First-principles data

optB88-vdW run on LaPtSn in P31m finished: DOS near E_F (about ±0.4 eV) = 0.405 states/eV per atom
r2SCAN run on Mg4Ag3Ga in P4/mmm finished: DOS near E_F (about ±0.4 eV) = 0.291 states/eV per atom